{"compound": "KAg₂Sb", "space_group": "Fm3̄m", "method": "HSE03", "calculated band gap [eV]": 0.0}
{"compound": "KF", "space_group": "Fm-3m", "system": "+1.6% biaxial strain in the (111) plane", "method": "HSE06 hybrid DFT", "calculated band gap [eV]": 8.0, "measured": "unstrained KF (Fm-3m): band gap = 11.0 eV"}
{"compound": "Mg2CdZnSe4", "space_group": "P-4m2", "method": "TASK", "calculated band gap [eV]": 3.3}
{"compound": "Al4P3As", "space_group": "P-4m2", "system": "-1% biaxial strain in the (001) plane", "method": "rSCAN", "calculated band gap [eV]": 1.6}